Simulation summary

compound  symmetry  case  theory  remark  result
quartz (SiO2)  P3_221, no. 154  vacant O site, M_tot = 0 μ_B at q = 0, M_tot = 1 μ_B at q = -1  HISS  the same atoms are lower as another defect; from an extrapolated curve; such values missed their lab check  Franck–Condon shift d_FC in charge state -1, from the geometry of charge state 0 1.87 eV; Huang–Rhys factor S for relaxation in charge state -1 from the geometry of charge state 0 56
c-Si  -  Rh on a lattice site, M_tot = 1 μ_B at q = 0, M_tot = 0 μ_B at q = -1  HISS  such values missed their lab check  Franck–Condon shift d_FC in charge state 0, from the geometry of charge state -1 0.21 eV; Huang–Rhys factor S for relaxation in charge state 0 from the geometry of charge state -1 11; effective phonon energy ħΩ in charge state 0, along the 0/-1 configuration coordinate 18 meV; Franck–Condon shift d_FC in charge state -1, from the geometry of charge state 0 0.20 eV; Huang–Rhys factor S for relaxation in charge state -1 from the geometry of charge state 0 11; effective phonon energy ħΩ in charge state -1, along the 0/-1 configuration coordinate 19 meV
baddeleyite (ZrO2)  -  interstitial H atom, net magnetization 1 μB (q = 0), 0 μB (q = -1), metastable geometry for q = 0  DFT-HSE06  one charge is never the lowest (negative U); such values missed their lab check  Franck–Condon shift d_FC in charge state 0, from the geometry of charge state -1 1.57 eV; Huang–Rhys factor S for relaxation in charge state 0 from the geometry of charge state -1 39; effective phonon energy ħΩ in charge state 0, along the 0/-1 configuration coordinate 36 meV; Franck–Condon shift d_FC in charge state -1, from the geometry of charge state 0 1.94 eV; Huang–Rhys factor S for relaxation in charge state -1 from the geometry of charge state 0 38; effective phonon energy ħΩ in charge state -1, along the 0/-1 configuration coordinate 48 meV
monoclinic HfO2  P2_1/c, no. 14  interstitial C atom, M_tot = 1 μ_B at q = +1, M_tot = 0 μ_B at q = 0  DD-r2SCAN  such values missed their lab check  Franck–Condon shift d_FC in charge state +1, from the geometry of charge state 0 1.57 eV; Huang–Rhys factor S for relaxation in charge state +1 from the geometry of charge state 0 39; effective phonon energy ħΩ in charge state +1, along the +1/0 configuration coordinate 36 meV; Franck–Condon shift d_FC in charge state 0, from the geometry of charge state +1 1.60 eV; Huang–Rhys factor S for relaxation in charge state 0 from the geometry of charge state +1 33; effective phonon energy ħΩ in charge state 0, along the +1/0 configuration coordinate 45 meV
α-GaN  -  defect pair of an As substitutional on N and an interstitial H atom, net magnetization 1 μB (q = 0), 0 μB (q = -1), metastable geometry for q = 0  HISS  one charge is never the lowest (negative U); such values missed their lab check  Franck–Condon shift d_FC in charge state 0, from the geometry of charge state -1 0.66 eV; Huang–Rhys factor S for relaxation in charge state 0 from the geometry of charge state -1 16; effective phonon energy ħΩ in charge state 0, along the 0/-1 configuration coordinate 37 meV; Franck–Condon shift d_FC in charge state -1, from the geometry of charge state 0 1.10 eV; Huang–Rhys factor S for relaxation in charge state -1 from the geometry of charge state 0 22; effective phonon energy ħΩ in charge state -1, along the 0/-1 configuration coordinate 47 meV
zircon-type HfSiO4  -  vacant O site, M_tot = 1 μ_B at q = +1, M_tot = 0 μ_B at q = 0  DD-r2SCAN  one charge is never the lowest (negative U); such values missed their lab check  Franck–Condon shift d_FC in charge state +1, from the geometry of charge state 0 1.51 eV; Huang–Rhys factor S for relaxation in charge state +1 from the geometry of charge state 0 43; effective phonon energy ħΩ in charge state +1, along the +1/0 configuration coordinate 30 meV; Franck–Condon shift d_FC in charge state 0, from the geometry of charge state +1 1.51 eV; Huang–Rhys factor S for relaxation in charge state 0 from the geometry of charge state +1 41; effective phonon energy ħΩ in charge state 0, along the +1/0 configuration coordinate 32 meV
bixbyite In2O3  Ia-3  vacancy of In, on the In site with 6 O neighbours at a mean 2.19 Å, net spin 2 μB at charge +1 and 1 μB at charge 0  DD-r2SCAN  the same atoms are lower as another defect; such values missed their lab check  Franck–Condon shift d_FC in charge state +1, from the geometry of charge state 0 1.06 eV; Huang–Rhys factor S for relaxation in charge state +1 from the geometry of charge state 0 33; effective phonon energy ħΩ in charge state +1, along the +1/0 configuration coordinate 28 meV; Franck–Condon shift d_FC in charge state 0, from the geometry of charge state +1 1.18 eV; Huang–Rhys factor S for relaxation in charge state 0 from the geometry of charge state +1 34; effective phonon energy ħΩ in charge state 0, along the +1/0 configuration coordinate 31 meV
ZnGaInO4  P2/m, no. 10  interstitial Ga, ordered cations, spin moment of 0 μB in the +3 charge state and 1 μB in the +2 charge state, with the +3 state in a metastable geometry  DFT-HSE06  the same atoms are lower as another defect; one charge is never the lowest (negative U); such values missed their lab check  Franck–Condon shift d_FC in charge state +3, from the geometry of charge state +2 1.03 eV; Huang–Rhys factor S for relaxation in charge state +3 from the geometry of charge state +2 26; effective phonon energy ħΩ in charge state +3, along the +3/+2 configuration coordinate 34 meV; effective phonon energy ħΩ in charge state +2, along the +3/+2 configuration coordinate 31 meV; photoluminescence linewidth at 0 K for recombination of a valence-band hole with the defect in charge state +2 0.51 eV
3C-SiC  F-43m, no. 216  vacant Si site, net magnetization 2 μB (q = 0), 3 μB (q = -1), metastable geometry for q = 0  DFT-r2SCAN  may be a broken-symmetry spin state; such values missed their lab check  Franck–Condon shift d_FC in charge state 0, from the geometry of charge state -1 0.21 eV; Huang–Rhys factor S for relaxation in charge state 0 from the geometry of charge state -1 3.0; effective phonon energy ħΩ in charge state 0, along the 0/-1 configuration coordinate 54 meV; Franck–Condon shift d_FC in charge state -1, from the geometry of charge state 0 0.21 eV; Huang–Rhys factor S for relaxation in charge state -1 from the geometry of charge state 0 3.0; effective phonon energy ħΩ in charge state -1, along the 0/-1 configuration coordinate 55 meV
wurtzite ZnO  P6_3mc, no. 186  interstitial N atom, M_tot = 2 μ_B at q = +1, M_tot = 1 μ_B at q = 0  DFT-r2SCAN  from an extrapolated curve; such values missed their lab check  Franck–Condon shift d_FC in charge state 0, from the geometry of charge state +1 0.94 eV; Huang–Rhys factor S for relaxation in charge state 0 from the geometry of charge state +1 24
β-Si3N4  P6_3/m, no. 176  interstitial Si, net magnetization 1 μB (q = -3), 0 μB (q = -4), metastable geometry for q = -3  DFT-r2SCAN  an unsure charge correction; such values missed their lab check  Franck–Condon shift d_FC in charge state -3, from the geometry of charge state -4 1.00 eV; Huang–Rhys factor S for relaxation in charge state -3 from the geometry of charge state -4 20; effective phonon energy ħΩ in charge state -3, along the -3/-4 configuration coordinate 44 meV; Franck–Condon shift d_FC in charge state -4, from the geometry of charge state -3 0.99 eV; Huang–Rhys factor S for relaxation in charge state -4 from the geometry of charge state -3 18; effective phonon energy ħΩ in charge state -4, along the -3/-4 configuration coordinate 48 meV
ZrHfO4  Pc, no. 7  Ga substitutional on Hf, net magnetization 2 μB (q = +1), 1 μB (q = 0), metastable geometry for q = +1  DFT-r2SCAN  the same atoms are lower as another defect; one charge would lose its carrier to a band; from an extrapolated curve; such values missed their lab check  Franck–Condon shift d_FC in charge state +1, from the geometry of charge state 0 0.57 eV; Huang–Rhys factor S for relaxation in charge state +1 from the geometry of charge state 0 19
CuAu-I ordered GaInAs2  -  antisite Ga on the As sublattice, M_tot = 0 μ_B at q = 0, M_tot = 1 μ_B at q = -1  DD-r2SCAN  such values missed their lab check  Franck–Condon shift d_FC in charge state 0, from the geometry of charge state -1 0.18 eV; Huang–Rhys factor S for relaxation in charge state 0 from the geometry of charge state -1 18; effective phonon energy ħΩ in charge state 0, along the 0/-1 configuration coordinate 9 meV; Franck–Condon shift d_FC in charge state -1, from the geometry of charge state 0 0.23 eV; Huang–Rhys factor S for relaxation in charge state -1 from the geometry of charge state 0 21; effective phonon energy ħΩ in charge state -1, along the 0/-1 configuration coordinate 10 meV
zinc-blende SiGe  F-43m  vacancy of Si next to interstitial F, an ordered alloy, net spin 0 μB at charge +1 and 1 μB at charge 0  DFT-HSE06  the same atoms are lower as another defect; such values missed their lab check  Franck–Condon shift d_FC in charge state +1, from the geometry of charge state 0 0.19 eV; Huang–Rhys factor S for relaxation in charge state +1 from the geometry of charge state 0 16; effective phonon energy ħΩ in charge state +1, along the +1/0 configuration coordinate 12 meV; Franck–Condon shift d_FC in charge state 0, from the geometry of charge state +1 0.14 eV; Huang–Rhys factor S for relaxation in charge state 0 from the geometry of charge state +1 12; effective phonon energy ħΩ in charge state 0, along the +1/0 configuration coordinate 12 meV
alpha-Al2O3  R-3c, no. 167  Hf substitutional on Al, M_tot = 1 μ_B at q = 0, M_tot = 0 μ_B at q = -1  DD-r2SCAN  a lower electronic state was found; such values missed their lab check  Franck–Condon shift d_FC in charge state 0, from the geometry of charge state -1 2.56 eV; Franck–Condon shift d_FC in charge state -1, from the geometry of charge state 0 2.19 eV
2H-AlN  -  Sn substitutional on Al, M_tot = 1 μ_B at q = 0, M_tot = 0 μ_B at q = -1  DFT-r2SCAN  one charge is never the lowest (negative U); such values missed their lab check  Franck–Condon shift d_FC in charge state 0, from the geometry of charge state -1 1.22 eV; Huang–Rhys factor S for relaxation in charge state 0 from the geometry of charge state -1 32; effective phonon energy ħΩ in charge state 0, along the 0/-1 configuration coordinate 34 meV; Franck–Condon shift d_FC in charge state -1, from the geometry of charge state 0 1.26 eV; Huang–Rhys factor S for relaxation in charge state -1 from the geometry of charge state 0 24; effective phonon energy ħΩ in charge state -1, along the 0/-1 configuration coordinate 47 meV
beta-Ga2O3  C2/m, no. 12  interstitial N atom, net magnetization 2 μB (q = +1), 1 μB (q = 0), metastable geometry for q = +1  HISS  such values missed their lab check  Franck–Condon shift d_FC in charge state +1, from the geometry of charge state 0 1.50 eV; Huang–Rhys factor S for relaxation in charge state +1 from the geometry of charge state 0 37; effective phonon energy ħΩ in charge state +1, along the +1/0 configuration coordinate 36 meV; Franck–Condon shift d_FC in charge state 0, from the geometry of charge state +1 1.67 eV; Huang–Rhys factor S for relaxation in charge state 0 from the geometry of charge state +1 35; effective phonon energy ħΩ in charge state 0, along the +1/0 configuration coordinate 43 meV
zinc-blende InP  F-43m  interstitial H, net spin 1 μB at charge 0 and 0 μB at charge -1, in a metastable form at charge 0  DD-r2SCAN  one charge is never the lowest (negative U); such values missed their lab check  Franck–Condon shift d_FC in charge state 0, from the geometry of charge state -1 0.44 eV; Huang–Rhys factor S for relaxation in charge state 0 from the geometry of charge state -1 35; effective phonon energy ħΩ in charge state 0, along the 0/-1 configuration coordinate 12 meV; Franck–Condon shift d_FC in charge state -1, from the geometry of charge state 0 0.50 eV; Huang–Rhys factor S for relaxation in charge state -1 from the geometry of charge state 0 33; effective phonon energy ħΩ in charge state -1, along the 0/-1 configuration coordinate 15 meV
diamond-cubic Ge  Fd-3m  Sn on Ge's site next to interstitial H, net spin 0 μB at charge +1 and 1 μB at charge 0, in a metastable form at charge 0  DFT-HSE06  one charge is never the lowest (negative U); the pair isn't bound at some charges; depends on the cell's size; from an extrapolated curve; such values missed their lab check  Franck–Condon shift d_FC in charge state 0, from the geometry of charge state +1 0.01 eV; Huang–Rhys factor S for relaxation in charge state 0 from the geometry of charge state +1 1.1
cubic Y2O3  Ia-3, no. 206  vacant O site, M_tot = 0 μ_B at q = 0, M_tot = 1 μ_B at q = -1  DFT-r2SCAN  such values missed their lab check  Franck–Condon shift d_FC in charge state 0, from the geometry of charge state -1 0.74 eV; Huang–Rhys factor S for relaxation in charge state 0 from the geometry of charge state -1 17; effective phonon energy ħΩ in charge state 0, along the 0/-1 configuration coordinate 34 meV; effective phonon energy ħΩ in charge state -1, along the 0/-1 configuration coordinate 32 meV